DFT results

DD-PBE0 on HSE06 geometries predicts that tungsten in an interstitial position (W_{i}) in diamond cubic silicon (charge +1, spin 1/2, about C3v symmetry, nucleus: Si with 4 Si at 2.34 to 2.47 Å and 1 W at 2.44 Å, 2.44 Å from the atom with the most spin, mean of 3 alike) (remark: sensitive to the k-mesh) has a site spin magnetisation (Voronoi-cell integration) of 0.026 electrons.